Computed values

| compound | space group | case | theory | remark | result |
|---|---|---|---|---|---|
| Ba$_{2}$CdSb$_{2}$ | Cmc2$_{1}$, #36 | - | r²SCAN | - | volume 38.5 A^3/atom |
| LaPtAuSi$_{2}$ | - | (100) film, ~11 Å thick, indexed on the ordered crystal's axes | r²SCAN | - | work function φ 4.13 eV |
| Nb$_{3}$Ni$_{5}$Sb$_{5}$ | P1, #1 | substitutional Mn impurity at the Nb site (site 1 of 2), substituted fraction x = 1/6 | MS-B86bl | doubtful: the moment doesn't fit the electron count, so bands are partly filled on this k-mesh | total spin magnetic moment of the cell 2.15 μB; largest atomic spin magnetic moment 3.681 μB |
| HfSn$_{2}$SiO$_{8}$ | I$\bar{4}$m2, #119 | neutral Sn vacancy (8-fold site), 48 atoms/cell | PBEsol | - | calculated largest gap near E$_{F}$ 2.064 eV; calculated energy separation between the highest filled and lowest empty states 0.233 eV |